First-principles data

| formula | method | formation energy [eV/atom] |
|---|---|---|
| spinel CdCr2O4 | HSE06 | -2.04 |